Calculated properties

r²SCAN+rVV10 run on Ca5Sb3O [I4/mcm, No. 140] finished: Δa/a (%) per 1% ΔV/V = 0.35, percent change in lattice parameter c per 1% change in volume = 0.30
HSE06 + SOC run on SiP2O7 [P63/m, No. 176], mobile electrons finished: maximum S²σ/τ at room temperature = 3.1 ×10¹⁰ W/(m K² s), maximum S²σ/τ at 600 K = 8.3 ×10¹⁰ W/(m K² s), maximum S²σ/τ at 900 K = 16 ×10¹⁰ W/(m K² s)
r2SCAN run on MgZr2O5 [Cmcm, No. 63], 600 K finished: Λ_median of heat-carrying phonons = 30 nm, median group velocity vg of the heat carriers = 3.6 km/s, τ_median of heat-conducting phonons = 6.7 ps
r²SCAN+rVV10 run on KCdSb [P4/nmm, No. 129], 300 K finished: Λ_median of heat-carrying phonons = 16 nm, median group velocity vg of the heat carriers = 1.5 km/s, τ_median of heat-conducting phonons = 9.1 ps